First-principles data

rev-vdW-DF2//r²SCAN+rVV10 run on dimer-reconstructed Si(100)-(2×1) surface with each dimer atom capped by one F, etch step (*Ge)(*Si)(*SiF)SiF → the surface without it + SiF2(g) (SiF2 leaving, with its neighbour's F; Ge in place of one of the site's Si neighbours), 1.18 nm² cell (remark: r2SCAN+rVV10 missed its lab check on barriers; a spin crossing wasn't calculated; for the first to leave a perfect terrace; the products lie above the transition state; the saddle covers only part of the step) finished: activation barrier = 3.67 eV, overall barrier (largest rise from any state to a later one, desorption included) = 3.92 eV
PBEsol + non-self-consistent spin-orbit coupling on rescaled r²SCAN geometries run on hexagonal Os in P63/mmc, no. 194, unsupported Ø 0.73 nm nanowire with [0001] axial orientation, made, 13 atoms per repeat (remark: functionals differ widely on its moments) finished: density of states at the Fermi level = 1.72 states/(eV atom)
r²SCAN+rVV10 run on Cu (111), bare, reaction [C12H28NSi]* + Hf(NMe2)4 → NMe2* + [C12H28NSi]Hf(NMe2)3* (Hf(NMe2)4 = tetrakis(dimethylamido)hafnium) at a full inhibitor layer of (dimethylamino)dimethyl(octyl)silane (bound by SiMe2(nOct)(NMe2) → SiC12H28N* + ½ H2; 1.3 per nm²), 1.48 nm² cell (remark: not checked against measurements; an unconfirmed saddle) finished: transition-state energy (relative to the separated reactants) = 1.11 eV, activation barrier (from the adsorbed state) = 1.87 eV
ωB97M-V//ωB97X-D3(BJ) run on gas-phase dissociative ionization e⁻ + SnH3(NEt2) → SnH3 + NEt2⁺ (rearranged) + 2 e⁻ (remark: not checked against measurements) finished: thermochemical threshold energy at 0 K = 7.59 eV